Simulation summary

rev-vdW-DF2 gives N adatom on the Ru(0001) surface with an initial O areal density of 11.8 nm⁻² (lateral cell area: 1.02 nm²) a sum of net atomic Bader charges over the adsorbate of -0.70 e, an adsorption-induced work function change of 0.25 eV and a highest harmonic wavenumber of the adsorbate of 560 1/cm.
rev-vdW-DF2 gives NH2NH adsorbed on Mo(110) precovered with 1.7 (CH3)3CN per nm² (1.75 nm² cell) a sum of net atomic Bader charges over the adsorbate of -0.51 e, an adsorption-induced work function change of -0.33 eV and a highest harmonic wavenumber of the adsorbate of 3338 1/cm.